{"formula": "tetragonal Co2Pd2Fe", "sg": "I4mm", "xc": "PBEsol+DMFT", "long-time d-shell moment in the paramagnet (maximum over sites) [μB]": 2.516, "max. d-shell μ_inst [μB]": 2.771}